First-principles data

Task: estimate the PBE result for Sb2SiO5 (P-421m).
Answer: formation energy -1.78 eV/atom

Task: estimate the r2SCAN+U result for LiBe2MoO4 (lithium beryllium molybdenum oxide) (P2/c).
Answer: computed least direct gap 2.71 eV